formula, system, theory, remark, initial-state O 1s binding-energy shift (relative to its element's mean in the defect-free film) [eV], initial-state O 1s binding-energy shift (relative to the same atom without the defect) [eV]
amorphous InGaZnO4, "O atom (bonded to 1 In, 1 Ga and 2 Zn; to 2 In, 1 Ga and 1 Zn without the defect; 3.93 Å from the defect) at an O vacancy holding one H (charge +1; as H on metal; the missing O was bonded to 3 In; nearest metals In at 2.0 Å, In at 2.1 Å, In at 2.3 Å, Zn at 3.1 Å and In at 3.1 Å)", r2SCAN, "not checked against measurements; a learned potential made the glass; without the cell's charged background, about 0.2 eV higher per unit of positive charge; with the core hole its sign may differ", 0.05, 0.01